Simulation summary

rev-vdW-DF2+U predicts that Ni$_2$SnPbO$_6$ (space group R3) has a net moment of 0.4 μB per atom.
r2SCAN predicts that BaSm$_2$O$_3$ (space group P-3m1) has a net moment of 1.9 μB per atom.
r2SCAN gives Co$_4$AlIn$_2$Ge (space group Pmmm) (+4.5% biaxial (001) strain at constant perpendicular cell length) a net moment of 0.4 μB per atom.
vdW-DF2 gives TaPd$_2$Ni (space group P4/mmm) (-1.2% biaxial strain parallel to (001)) a net moment of 0.2 μB per atom.